crystal, symmetry, theory, remark, "computed lowest unoccupied minus highest occupied band energy on the Brillouin-zone sampling grid (can exceed the band gap, 0 if smaller than 0.1 eV) [eV]"
Cu3Au2CoGd3, "R-3, no. 148", PBE+U, -, 0.00
NiSrSi2O6, "C2/c, no. 15", r2SCAN meta-GGA, -, 3.06
CoFeCa2O5, "Cc, no. 9", r2SCAN meta-GGA, -, 0.67
CdNi2S2O10, Fddd, PBE+U, -, 0.82
Ni3PrTb2, "Pnma, no. 62", DFT (PBE), 4f levels left out, 0.00
Pd3Eu2P5, "Ibam, no. 72", PBE+U, -, 0.00
Mn4Cr3HoO12, "Im-3, no. 204", r2SCAN meta-GGA, 4f levels left out, 0.00
Co3K2Rb2O6, "C2/m, no. 12", PBE+U, -, 0.70